First-principles data

polar orthorhombic (space group No. 29) ZrO2 with Mg on 3.12% of cation sites, compensating V_O on 1.56% and uncompensated V_O on 3.12% of O sites (stress-free, one quasi-random Zr31MgO61 cell, uniform polarization reversal with the polar and spacer layers swapping roles) was studied in LDA (remark: the same calculation in r2SCAN+rVV10 missed its lab check; real films switch at far lower fields), where its intrinsic coercive field from the path's steepest slope (forward) equals 8.0 MV/cm and its intrinsic coercive field from the path's steepest slope (backward) equals 5.8 MV/cm.
Within LDA, wurtzite Al0.67Sc0.33N with Hf on 4.17% of the cation sites and C on 4.17% of the anion sites (stress-free, one quasi-random Al30Sc16Hf2C2N46 cell, uniform polarization reversal through the layered hexagonal structure) (remark: the same calculation in r2SCAN+rVV10 missed its lab check; real films switch at far lower fields) is found to have an intrinsic coercive field from the path's steepest slope (forward) of 7.2 MV/cm and an intrinsic coercive field from the path's steepest slope (backward) of 6.3 MV/cm.
polar orthorhombic (Pca21) HfO2 with Sc on 6.25% of the cation sites and compensating vacancies on 1.56% of the O sites ((001) film at +1% biaxial strain, one quasi-random Hf30Sc2O63 cell, uniform polarization reversal with oxygen crossing the cation planes, through Pbcm) was studied in LDA (remark: the same calculation in r2SCAN+rVV10 missed its lab check; real films switch at far lower fields), where its intrinsic coercive field from the path's steepest slope (forward) equals 18.5 MV/cm and its intrinsic coercive field from the path's steepest slope (backward) equals 18.4 MV/cm.
polar orthorhombic (Pca21) HfO2 with Ba on 6.25% of the cation sites and compensating vacancies on 3.12% of the O sites ((001) film at +2% biaxial strain, one quasi-random Hf30Ba2O62 cell, uniform polarization reversal with oxygen crossing the cation planes, through Pbcm) was studied in LDA (remark: the same calculation in r2SCAN+rVV10 missed its lab check; real films switch at far lower fields), where its intrinsic coercive field from the path's steepest slope (forward) equals 17.4 MV/cm and its intrinsic coercive field from the path's steepest slope (backward) equals 17.4 MV/cm.
Within r2SCAN+rVV10, wz-ZnO alloyed with Se at an anion fraction of 4.17% (stress-free, Zn48O46Se2 cell, uniform polarization reversal through the layered hexagonal structure) (remark: this method missed its lab check; real films switch at far lower fields) is found to have an intrinsic coercive field from the path's steepest slope (forward) of 21.8 MV/cm and an intrinsic coercive field from the path's steepest slope (backward) of 21.8 MV/cm.
polar orthorhombic (Pca21) Hf0.5Zr0.5O2 with Sn on 6.25% of the cation sites ((001) film at +2% biaxial strain, one quasi-random Hf15Zr15Sn2O64 cell, uniform polarization reversal with oxygen crossing the cation planes, through Pbcm) was studied in GGA-PBEsol (remark: the same calculation in r2SCAN+rVV10 missed its lab check; real films switch at far lower fields), where its intrinsic coercive field from the path's steepest slope (forward) equals 15.3 MV/cm and its intrinsic coercive field from the path's steepest slope (backward) equals 15.4 MV/cm.
Within GGA-PBEsol, polar orthorhombic (Pca21) ZrO2 with Sc on 6.25% of the cation sites and Cl on 3.12% of the anion sites (stress-free, one quasi-random Zr30Sc2O62Cl2 cell, uniform polarization reversal with oxygen crossing the cation planes, through Pbcm) (remark: the same calculation in r2SCAN+rVV10 missed its lab check; real films switch at far lower fields) is found to have an intrinsic coercive field from the path's steepest slope (forward) of 12.7 MV/cm and an intrinsic coercive field from the path's steepest slope (backward) of 12.3 MV/cm.
Within GGA-PBEsol, wurtzite-structure GaN with 33.3% of its cation sites occupied by Gd ((0001) film at +1% biaxial strain, one quasi-random Ga32Gd16N48 cell, uniform polarization reversal through the layered hexagonal structure) (remark: the same calculation in r2SCAN+rVV10 missed its lab check; real films switch at far lower fields) is found to have an intrinsic coercive field from the path's steepest slope (forward) of 26.0 MV/cm and an intrinsic coercive field from the path's steepest slope (backward) of 26.5 MV/cm.
Within r²SCAN, cerium-doped HfO2 in the polar Pca2_1 phase, Ce on 12.5% of cation sites ((111) film at +2% biaxial strain, one quasi-random Hf28Ce4O64 cell, uniform polarization reversal with oxygen crossing the cation planes, through Pbcm) (remark: the same calculation in r2SCAN+rVV10 missed its lab check; real films switch at far lower fields) is found to have an intrinsic coercive field from the path's steepest slope (forward) of 17.2 MV/cm and an intrinsic coercive field from the path's steepest slope (backward) of 17.2 MV/cm.
Within r2SCAN+rVV10, Pca2₁ ZrO2 with Si on 3.12% and Ti on 3.12% of the cation sites (stress-free, one quasi-random Zr30SiTiO64 cell, uniform polarization reversal with oxygen crossing the cation planes, through Pbcm) (remark: this method missed its lab check; the polar phase is strongly distorted; real films switch at far lower fields) is found to have an intrinsic coercive field from the path's steepest slope (forward) of 31.1 MV/cm and an intrinsic coercive field from the path's steepest slope (backward) of 13.3 MV/cm.
Within GGA-PBEsol, o-Hf0.5Zr0.5O2 (Pca2₁, polar) ((011) film at -1% biaxial strain, one quasi-random Hf16Zr16O64 cell, uniform polarization reversal with the polar and spacer layers swapping roles) (remark: the same calculation in r2SCAN+rVV10 missed its lab check; real films switch at far lower fields) is found to have an intrinsic coercive field from the path's steepest slope (forward) of 13.9 MV/cm and an intrinsic coercive field from the path's steepest slope (backward) of 13.9 MV/cm.
Within LDA, polar orthorhombic (Pca21) HfO2 with Sr on 6.25% of the cation sites and compensating vacancies on 3.12% of the O sites ((001) film at 0% biaxial strain, one quasi-random Hf30Sr2O62 cell, uniform polarization reversal with oxygen crossing the cation planes, through Pbcm) (remark: the same calculation in r2SCAN+rVV10 missed its lab check; real films switch at far lower fields) is found to have an intrinsic coercive field from the path's steepest slope (forward) of 18.9 MV/cm and an intrinsic coercive field from the path's steepest slope (backward) of 18.9 MV/cm.
Within r2SCAN+rVV10, polar orthorhombic (Pca21) HfO2 with Al on 6.25% of the cation sites and H on 3.12% of the anion sites (stress-free, one quasi-random Hf30Al2O62H2 cell, uniform polarization reversal with oxygen crossing the cation planes, through Pbcm) (remark: this method missed its lab check; real films switch at far lower fields) is found to have an intrinsic coercive field from the path's steepest slope (forward) of 17.8 MV/cm and an intrinsic coercive field from the path's steepest slope (backward) of 15.6 MV/cm.
Within r²SCAN, nitrogen-doped polar orthorhombic ZrO2 (space group Pca2_1), N on 3.12% of anion sites, compensating V_O on 1.56% of O sites ((001) film at +2% biaxial strain, Zr32O61N2 cell, uniform polarization reversal with oxygen crossing the cation planes, through Pbcm) (remark: the same calculation in r2SCAN+rVV10 missed its lab check; real films switch at far lower fields) is found to have an intrinsic coercive field from the path's steepest slope (forward) of 16.6 MV/cm and an intrinsic coercive field from the path's steepest slope (backward) of 15.3 MV/cm.
polar orthorhombic Hf0.5Zr0.5O2 whose cation sites are 3.12% La and 3.12% Gd, with 1.56% of the O sites vacant to compensate (stress-free, one quasi-random Hf15Zr15LaGdO63 cell, uniform polarization reversal with oxygen crossing the cation planes, through Pbcm) was studied in GGA-PBEsol (remark: the same calculation in r2SCAN+rVV10 missed its lab check; real films switch at far lower fields), where its intrinsic coercive field from the path's steepest slope (forward) equals 16.6 MV/cm and its intrinsic coercive field from the path's steepest slope (backward) equals 16.9 MV/cm.
polar orthorhombic (Pca21) Hf0.75Zr0.25O2 with Ge on 6.25% of the cation sites (stress-free, one quasi-random Hf23Zr7Ge2O64 cell, uniform polarization reversal with the polar and spacer layers swapping roles) was studied in GGA-PBEsol (remark: the same calculation in r2SCAN+rVV10 missed its lab check; another path to the same state is lower; real films switch at far lower fields), where its intrinsic coercive field from the path's steepest slope (forward) equals 10.3 MV/cm and its intrinsic coercive field from the path's steepest slope (backward) equals 10.8 MV/cm.
Within r²SCAN, Pca2₁ HfO2 with Mg on 6.25% and Mo on 6.25% of the cation sites (stress-free, one quasi-random Hf28Mg2Mo2O64 cell, uniform polarization reversal with oxygen crossing the cation planes, through Pbcm) (remark: the same calculation in r2SCAN+rVV10 missed its lab check; real films switch at far lower fields) is found to have an intrinsic coercive field from the path's steepest slope (forward) of 17.5 MV/cm and an intrinsic coercive field from the path's steepest slope (backward) of 16.3 MV/cm.
Within r2SCAN+rVV10, polar orthorhombic (Pca21) Hf0.75Zr0.25O2 with Sr on 6.25% of the cation sites and compensating vacancies on 3.12% of the O sites (stress-free, one quasi-random Hf23Zr7Sr2O62 cell, uniform polarization reversal with the polar and spacer layers swapping roles) (remark: this method missed its lab check; real films switch at far lower fields) is found to have an intrinsic coercive field from the path's steepest slope (forward) of 7.7 MV/cm and an intrinsic coercive field from the path's steepest slope (backward) of 3.0 MV/cm.
Within GGA-PBEsol, Pca2₁ Hf0.5Zr0.5O2 with Sc on 12.5% and Mo on 6.25% of the cation sites (stress-free, one quasi-random Hf13Zr13Sc4Mo2O64 cell, uniform polarization reversal with oxygen crossing the cation planes, through Pbcm) (remark: the same calculation in r2SCAN+rVV10 missed its lab check; real films switch at far lower fields) is found to have an intrinsic coercive field from the path's steepest slope (forward) of 17.1 MV/cm and an intrinsic coercive field from the path's steepest slope (backward) of 16.6 MV/cm.
wurtzite ZnO with Na on 8.33% of the cation sites and compensating vacancies on 4.17% of the O sites (stress-free, one quasi-random Zn44Na4O46 cell, uniform polarization reversal through the layered hexagonal structure) was studied in GGA-PBEsol (remark: the same calculation in r2SCAN+rVV10 missed its lab check; real films switch at far lower fields), where its intrinsic coercive field from the path's steepest slope (forward) equals 18.1 MV/cm and its intrinsic coercive field from the path's steepest slope (backward) equals 18.2 MV/cm.
Within GGA-PBEsol, polar orthorhombic (Pca21) HfO2 with Ba on 6.25% of the cation sites and Nb on 12.5% of the cation sites (stress-free, one quasi-random Hf26Nb4Ba2O64 cell, uniform polarization reversal with the polar and spacer layers swapping roles) (remark: the same calculation in r2SCAN+rVV10 missed its lab check; real films switch at far lower fields) is found to have an intrinsic coercive field from the path's steepest slope (forward) of 10.9 MV/cm and an intrinsic coercive field from the path's steepest slope (backward) of 8.9 MV/cm.
Within r²SCAN, polar orthorhombic (Pca21) Hf0.5Zr0.5O2 with Sr on 3.12% of the cation sites and compensating vacancies on 1.56% of the O sites ((111) film at -1% biaxial strain, one quasi-random Zr16Hf15SrO63 cell, uniform polarization reversal through the tetragonal structure) (remark: the same calculation in r2SCAN+rVV10 missed its lab check; real films switch at far lower fields) is found to have an intrinsic coercive field from the path's steepest slope (forward) of 10.5 MV/cm and an intrinsic coercive field from the path's steepest slope (backward) of 7.7 MV/cm.
Within r2SCAN+rVV10, wurtzite-structure GaN containing 4.17 at.% beryllium and 4.17 at.% germanium relative to total cations (stress-free, one quasi-random Ga44Be2Ge2N48 cell, uniform polarization reversal through the layered hexagonal structure) (remark: this method missed its lab check; real films switch at far lower fields) is found to have an intrinsic coercive field from the path's steepest slope (forward) of 38.0 MV/cm and an intrinsic coercive field from the path's steepest slope (backward) of 38.1 MV/cm.
Within r2SCAN+rVV10, polar orthorhombic (Pca21) Hf0.5Zr0.5O2 with Be on 3.12% of the cation sites and compensating vacancies on 1.56% of the O sites ((001) film at -2% biaxial strain, one quasi-random Zr16Hf15BeO63 cell, uniform polarization reversal with the polar and spacer layers swapping roles) (remark: this method missed its lab check; real films switch at far lower fields) is found to have an intrinsic coercive field from the path's steepest slope (forward) of 11.7 MV/cm and an intrinsic coercive field from the path's steepest slope (backward) of 11.5 MV/cm.
polar orthorhombic (Pca21) HfO2 with In on 6.25% of the cation sites and compensating vacancies on 1.56% of the O sites ((001) film at -2% biaxial strain, one quasi-random Hf30In2O63 cell, uniform polarization reversal through the tetragonal structure) was studied in r2SCAN+rVV10 (remark: this method missed its lab check; real films switch at far lower fields), where its intrinsic coercive field from the path's steepest slope (forward) equals 15.9 MV/cm and its intrinsic coercive field from the path's steepest slope (backward) equals 17.5 MV/cm.
Within LDA, wurtzite-structure GaN containing 8.33 at.% lithium and 8.33 at.% phosphorus relative to total cations (stress-free, one quasi-random Ga40Li4P4N48 cell, uniform polarization reversal through the layered hexagonal structure) (remark: the same calculation in r2SCAN+rVV10 missed its lab check; real films switch at far lower fields) is found to have an intrinsic coercive field from the path's steepest slope (forward) of 34.7 MV/cm and an intrinsic coercive field from the path's steepest slope (backward) of 35.6 MV/cm.
Within GGA-PBEsol, wurtzite-structure AlN containing 4.17 at.% beryllium and 4.17 at.% germanium relative to total cations (stress-free, one quasi-random Al44Be2Ge2N48 cell, uniform polarization reversal through the layered hexagonal structure) (remark: the same calculation in r2SCAN+rVV10 missed its lab check; real films switch at far lower fields) is found to have an intrinsic coercive field from the path's steepest slope (forward) of 28.5 MV/cm and an intrinsic coercive field from the path's steepest slope (backward) of 28.9 MV/cm.
Within r²SCAN, polar orthorhombic (Pca21) ZrO2 with La on 6.25% of the cation sites and compensating vacancies on 1.56% of the O sites ((111) film at -1% biaxial strain, one quasi-random Zr30La2O63 cell, uniform polarization reversal with oxygen crossing the cation planes, through Pbcm) (remark: the same calculation in r2SCAN+rVV10 missed its lab check; real films switch at far lower fields) is found to have an intrinsic coercive field from the path's steepest slope (forward) of 14.5 MV/cm and an intrinsic coercive field from the path's steepest slope (backward) of 13.9 MV/cm.
Within LDA, wurtzite ZnO doped with Ge (2.08% of cation sites), charge-compensated by cation vacancies (2.08% of cation sites) (stress-free, one quasi-random Zn46GeO48 cell, uniform polarization reversal through the layered hexagonal structure) (remark: the same calculation in r2SCAN+rVV10 missed its lab check; real films switch at far lower fields) is found to have an intrinsic coercive field from the path's steepest slope (forward) of 18.4 MV/cm and an intrinsic coercive field from the path's steepest slope (backward) of 18.3 MV/cm.
Within r2SCAN+rVV10, cerium-doped ZrO2 in the polar Pca2_1 phase, Ce on 12.5% of cation sites ((111) film at 0% biaxial strain, one quasi-random Zr28Ce4O64 cell, uniform polarization reversal with oxygen crossing the cation planes, through Pbcm) (remark: this method missed its lab check; real films switch at far lower fields) is found to have an intrinsic coercive field from the path's steepest slope (forward) of 12.9 MV/cm and an intrinsic coercive field from the path's steepest slope (backward) of 12.9 MV/cm.
Pca2₁ Hf0.5Zr0.5O2 with Ca on 3.12% and Ta on 6.25% of the cation sites (stress-free, one quasi-random Zr15Hf14Ta2CaO64 cell, uniform polarization reversal through the tetragonal structure) was studied in GGA-PBEsol (remark: the same calculation in r2SCAN+rVV10 missed its lab check; real films switch at far lower fields), where its intrinsic coercive field from the path's steepest slope (forward) equals 13.0 MV/cm and its intrinsic coercive field from the path's steepest slope (backward) equals 13.7 MV/cm.
polar orthorhombic (Pca21) ZrO2 with Er on 6.25% of the cation sites and compensating vacancies on 1.56% of the O sites ((001) film at 0% biaxial strain, one quasi-random Zr30Er2O63 cell, uniform polarization reversal through the tetragonal structure) was studied in r²SCAN (remark: the same calculation in r2SCAN+rVV10 missed its lab check; real films switch at far lower fields), where its intrinsic coercive field from the path's steepest slope (forward) equals 7.6 MV/cm and its intrinsic coercive field from the path's steepest slope (backward) equals 5.7 MV/cm.